Simulation summary

Calculations on Nb3Sb on a SiGe (100) substrate with r²SCAN with HSE06 band edges (remark: this method failed its lab check) yield an electron barrier of 0.57 eV and a hole barrier of 0.46 eV.
Calculations on the Sn (100)/ZnF2 (110) interface with r²SCAN+rVV10 yield a spacing of 2.28 Å.